First-principles data

Q: What does optB88-vdW on rev-vdW-DF2 geometries give for an ordered monolayer of the alcohol C8H18O (R-OH → RO* + ½ H2, R = octyl) on adsorbate-free Cu(111) surface (4.55 molecules per nm², 1 per cell) (remark: not checked against measurements; noisy by about 0.05 eV)?
A: The work function of the uncoated surface is 5.08 eV.